{"formula": "Ti4CP2", "sg": "Pbam", "xc": "r²SCAN", "remark": "metallic, and in good metals electrons carry most of the heat", "bulk-to-shear modulus ratio": 1.77, "longitudinal speed of sound [km s⁻¹]": 7.94, "transverse sound velocity [km s⁻¹]": 4.51, "average acoustic velocity [km s⁻¹]": 5.01, "Debye temperature θD [K]": 615, "minimum phonon thermal conductivity [W/(m K)]": 1.6}